r2SCAN ΔSCF gives an In atom (neighbours O at 2.00, 2.06, 2.09 and 2.13 Å; nearest metal In at 3.26 Å; 2.4 Å from the defect) at an O vacancy (charge +2; the missing O was bonded to 3 In and 1 Ga; nearest metals In at 2.4 Å, In at 2.6 Å, Ga at 2.7 Å, In at 3.0 Å and Zn at 3.6 Å) in amorphous InGaZnO4 with a low mass density of 4.75 g cm⁻³ (remark: not checked against measurements; a learned potential made the glass; the structure isn't a minimum in HSE06; includes a lasting rearrangement of the glass; without the cell's charged background, about 0.2 eV higher per unit of positive charge) a ΔBE(In 3d) relative to the In mean in the defect-free film of 0.57 eV.